Computed values

A surface Si atom (bonded to 4 Ni and Si, and to F of the adsorbate; 0.1 Å above the adsorbate-free surface's top heavy atom) beside reacted CH2F2 (split into CH2F (on Si) and F (on Si)) on bare NiSi(010), in the setting Pnma, whose b is the shortest axis (coverage 0.89 per nm²) was studied in RPBE ΔSCF on r2SCAN+rVV10 geometries (remark: its lab check passed, but had no case like this; the thin slab distorts; the surface is metastable, as it has a lower form; other products may be lower), where its BE(Si 2p3/2) relative to the Fermi edge with single-line experimental calibration equals 100.10 eV and its Si 2p3/2 BE shift from the substrate signal equals 0.42 eV.
A surface Si atom (bonded to 3 Co and Si, and to Si of the adsorbate; level with the adsorbate-free surface's top heavy atom) beside intact adsorbed SiCl2 on pristine CoSi2(111) terminated by a complete Si–Co–Si triple layer (adsorption density 0.91 nm⁻²) was studied in r2SCAN ΔSCF on r2SCAN+rVV10 geometries (remark: its lab check passed, but had no case like this), where its BE(Si 2p3/2) relative to the Fermi edge with single-line experimental calibration equals 98.77 eV, its Si 2p3/2 BE shift from the substrate signal equals -0.62 eV, its initial-state component of the Si 2p3/2 binding energy shift with respect to the substrate line equals -0.47 eV and its core-hole screening contribution to the Si 2p3/2 BE shift relative to the substrate signal equals -0.15 eV.
A surface Si atom (bonded to 3 Si, and to N of the adsorbate; 0.5 Å below the adsorbate-free surface's top heavy atom) beside intact adsorbed benzotriazole on Si(100)-p(2×2) (clean, buckled dimers) (adsorption density 0.85 nm⁻²) was studied in r2SCAN ΔSCF on r2SCAN+rVV10 geometries (remark: its lab check passed, but had no case like this), where its Si 2p3/2 binding energy (referenced to the vacuum level of the adsorbate-free surface, calibrated to one measured line) equals 105.14 eV, its Si 2p3/2 BE shift from the substrate signal equals 0.90 eV, its initial-state component of the Si 2p3/2 binding energy shift with respect to the substrate line equals 0.72 eV and its core-hole screening contribution to the Si 2p3/2 BE shift relative to the substrate signal equals 0.18 eV.
A Si atom (bonded to 4 Cl, and to Ir of the surface) of intact adsorbed SiCl4 on clean Ir(111) (adsorption density 0.98 nm⁻²) was studied in r2SCAN ΔSCF on r2SCAN+rVV10 geometries (remark: its lab check passed, but had no case like this; at best metastable, as a reacted form is lower), where its BE(Si 2p3/2) relative to the Fermi edge with single-line experimental calibration equals 101.48 eV.